First-principles data

crystal, functional, shortest center-to-ligand Nb-O distance [angstrom], max. Nb-O bond length (central atom to ligand) [angstrom], partial charge on the central Nb from IAO population analysis [e], net Bader charge on the Nb center [e]
gaseous NbO(OH)3, PBE0-D3(BJ), 1.692, 1.903, 1.77, 2.74